First-principles data

Compound	Space group	Case	Functional	Result
fluorite-type PtGa2	Fm-3m	r2SCAN structure	GGA-PBEsol	areal ballistic conductance for transport normal to the (001) plane 0.943 ×10¹⁵ S/m²; areal ballistic conductance for transport normal to the (110) plane 0.894 ×10¹⁵ S/m²; areal ballistic conductance for transport normal to the (111) plane 0.939 ×10¹⁵ S/m²
AlCTa<sub>2</sub> MAX phase	P6<sub>3</sub>/mmc	r2SCAN-relaxed structure	LAK	areal ballistic conductance for transport normal to the (0001) plane 0.232 ×10¹⁵ S/m²; areal ballistic conductance for transport normal to the (10-10) plane 0.623 ×10¹⁵ S/m²; areal ballistic conductance for transport normal to the (11-20) plane 0.643 ×10¹⁵ S/m²; areal ballistic conductance for transport normal to the (10-11) plane 0.615 ×10¹⁵ S/m²